DFT results

| Formula | Space group | System | Method | Remark | Electron affinity (EA) [eV] | experiment |
|---|---|---|---|---|---|---|
| Hg2SSe | P3m1 | (11-20) surface, 4.3 Å film | DFT-LDA | - | 4.3 | - |
| BAs (boron arsenide) | P6̄m2, #187 | nanosheet, 2L | vdW-DF2 | doubtful | 4.4 | - |
| SnGeSeTe(010) | R3m, #160 | t_film = 4.2 Å | optB88-vdW | - | 4.1 | - |
| Si₅C(100) | I4̄m2, #119 | H-terminated 7.1 Å slab | PBE+D3 | - | 3.8 | - |
| BiSb (bismuth antimonide) | R3m, #160 | (112̄0) facet, t_film = 11.0 Å | PBE+D3(BJ) | - | 4.3 | - |
| W2SSe3 | P2/m | sheet, 1 layer | GGA-PBE | doubtful | 3.3 | - |
| wurtzite aluminum arsenide(101̄0) | - | t_film = 13.9 Å | GGA-PBEsol | - | 4.0 | AlAs (zincblende, F-43m): electron affinity 3.5 eV (298 K) |
| Sc₃BiSe₂Te₂S₂ | - | nanosheet | GGA-PBE | doubtful | 5.0 | - |